{"formula": "Ga2GeTe", "sg": "R3m", "case": "(11-20) surface, 6.2 Å film", "xc": "GGA-PBE", "remark": "doubtful: it includes the strain energy of another functional's geometry", "specific surface energy [J/m²]": 0.4}
{"formula": "NiAs-type vanadium monophosphide", "case": "(10-10) face, 10.7-Å-thick slab", "xc": "LDA", "remark": "doubtful: it includes the strain energy of another functional's geometry", "specific surface energy [J/m²]": 2.0}
{"formula": "ThOSe", "sg": "P4/nmm", "case": "(100) surface, 6.0 Å film", "xc": "r²SCAN+rVV10", "remark": "doubtful: it includes the strain energy of another functional's geometry", "specific surface energy [J/m²]": 1.4}
{"formula": "hexagonal hafnium antimonide Hf3Sb", "sg": "P63/mmc", "case": "(0001) face, 7.7-Å-thick slab", "xc": "GGA-PBE", "specific surface energy [J/m²]": 1.2}